Computed values

At the PBE+D3(BJ) level, Ga3Al3Sb2As4 [P3m1, No. 156] (remark: doubtful: it includes the strain energy of another functional's geometry) shows an energy of mixing from Ga3SbAs2 and Al3SbAs2 in the P3m1 structure of 3.355 meV/atom.